Simulation summary

Compound  Space group  System  Method  Remark  Result
MnGaSn (110) surface  I4/mmm  Mn termination above GaSn and, on the other side, GaSn termination above Mn  DFT (r2SCAN)  -  average surface energy 1.03 J/m2; mean surface stress (fxx + fyy)/2 (tension positive) 0.3 N/m
Li₃SbO₄  P2/c  small hole polaron  DFT (r2SCAN)  -  polaron self-trapping energy 0.93 eV; level position above the VBM 2.36 eV; distortion energy E_dist 1.43 eV; migration barrier 0.14 eV
ordered Mg₀.₇₅Zn₀.₂₅S  P4̄3m  substitutional thulium impurity at the zinc site (TmZn)  r2SCAN with HSE06 band edges  further charges may be stable  N_unpaired (excluding 4f, q = +1) 0.00; N_unpaired (excluding 4f, q = 0) 1
baryte (BaSO₄)  -  oxygen interstitial (Oᵢ)  DD-RSH-CAM  -  trap level Et − Ev (+2/+1) 1.63 eV; trap depth Ec − Et (+2/+1) 9.03 eV; trap level Et − Ev (+1/0) 3.07 eV; trap depth Ec − Et (+1/0) 7.59 eV; trap level Et − Ev (0/−1) 4.62 eV; trap depth Ec − Et (0/−1) 6.04 eV
PrZnSbO (102) surface  P4/nmm  ZnO termination above Sb, from the bulk band edges  DFT (r2SCAN)  4f levels left out  ionisation energy 3.78 eV
ordered W₀.₅Mo₀.₅ (100) surface  P4/nmm  WMo termination above WMo  DFT (r2SCAN)  -  isotropic surface stress f (tensile positive) 3.7 N/m
CuAgGa4  P4/mmm  (101) surface, ending in Ga over Ga and CuAg  DFT (r2SCAN)  -  surface formation energy 0.85 J/m2
Ba3InCl3F6  P63/m  (11-20) surface, ending in Cl over BaCl and BaF2  DFT (r2SCAN)  -  isotropic surface stress f (tensile positive) 0.4 N/m
PrNi₂P₂ (103) surface  I4/mmm  Ni termination above P  DFT (r2SCAN)  -  Ni surface-atom displacement along the outward normal, referenced to the slab center -0.34 Å
CuAu-I ordered InGaAs2  P-4m2  Be on Ga's site next to a vacancy of In, an ordered alloy  hybrid DFT (HSE06)  Be_Ga–v_In can rearrange into a lower defect; shallow levels aren't counted  lowest stable net charge -2 e
BaBPO₅  P3₂21  substitutional potassium impurity at the barium site (KBa)  r2SCAN with HSE06 band edges  further charges may be stable  trap level Et − Ev (0/−1) 1.42 eV; trap depth Ec − Et (0/−1) 6.11 eV
Cu₂CdGeTe₂Se₂  C2  substitutional lithium impurity at the cadmium site (LiCd), at the chemical potential limit most favorable to the defect  r2SCAN+rVV10 with HSE06 band edges  -  formation energy ΔEf with the Fermi level at the center of the bandgap 0.26 eV